fluorinated monoclinic HfO2(001) surface with 7.6 bridging F atoms per nm², Cl atom (bonded to Zr; one of 2 alike) of intact adsorbed ZrCl4, surface coverage 0.95 nm⁻² | HSE06 ΔSCF on r2SCAN+rVV10 geometries (remark: its lab check passed, but had no case like this; one of several forms of this termination; the surface is metastable, as it has a lower form) | Cl 2p3/2 core ionization energy (relative to the vacuum level of the surface with no adsorbate, calibrated using one experimental peak) 204.29 eV